Q: What does HSE06 give for TlPb2S2Br (C2/m)?
A: The calculated minimum direct band gap is 1.77 eV.